Simulation summary

## intermetallic Co₂IrGa [F4̄3m, no. 216]
r2SCAN meta-GGA results
electrons per atom (filled shells, Ga 4p): 2.6
band centre from the Fermi level (filled shells, Ga 4p): -4.52 eV

## O5 Si1 Y2 [Pnma, no. 62]
r2SCAN meta-GGA results
elastic constant (C11): 240 GPa
elastic constant (C12): 108 GPa
elastic constant (C13): 109 GPa
elastic constant (C22): 271 GPa
elastic constant (C23): 134 GPa
elastic constant (C33): 237 GPa

## intermetallic VPd₃Au₂ [Cmmm, no. 65]
r2SCAN meta-GGA results
mean Bader charge (V): 1.21 e
mean Bader charge (Pd): -0.26 e
mean Bader charge (Au): -0.22 e

## V2MoPd9 [P4/mmm]
r2SCAN meta-GGA results
net magnetic moment: 0.00 μB/atom

## intermetallic AgGaAl₂ [R3̄m, no. 166]
r2SCAN meta-GGA results
states at the Fermi level per eV per atom of its element (Ag 4d): 0.057
states at the Fermi level per eV per atom of its element (Ga 4s): 0.090
states at the Fermi level per eV per atom of its element (Ga 4p): 0.26
states at the Fermi level per eV per atom of its element (Al 3p): 0.20

## MnSnO3 [Pnma]
r²SCAN+U results
electrons per atom (filled shells, O 2p): 5.1
band centre from the valence band top (filled shells, O 2p): -3.16 eV

## CsNiPu₂Se₄ (cesium nickel plutonium selenide) [Cmcm, no. 63]
r²SCAN+rVV10 results
resistivity times mean free path along worst axis: 282 ×10⁻¹⁶ Ω m²
spin polarisation of current: 100 %

## F7 O5 V4 [P1, no. 1]
r²SCAN+U results
volume: 12.4 Å³/atom

## intermetallic Mg₅Pd₆In [Immm, no. 71]
r2SCAN meta-GGA results
mean Bader basin volume (Mg): 5.5 Å³
mean Bader basin volume (Pd): 24.6 Å³
mean Bader basin volume (In): 17.1 Å³

## Rb₃La₂PmSe₆ (rubidium lanthanum promethium selenide) [C2/m, no. 12]
r²SCAN+rVV10 results
electron density of states mass: 1.4 m_e
effective density of conduction states at 300 K: 4.3e+19 per cm³
distance to the next conduction band: 0.25 eV
hole mass: 1.0 m_e
hole density of states mass: 1.8 m_e
effective density of valence states at 300 K: 6.3e+19 per cm³

## AgZnF₄ (silver zinc fluoride) [P2₁/c, no. 14]
r2SCAN meta-GGA results
elastic constant (C44): 19.4 GPa
elastic constant (C55): 25.2 GPa
elastic constant (C66): 61.3 GPa
elastic constant (C15): 15.9 GPa
elastic constant (C25): 2.0 GPa
elastic constant (C35): 22.0 GPa

## F3 Mo1 O3 Tl3 [R3, no. 146]
r2SCAN meta-GGA results
formation energy: -2.00 eV/atom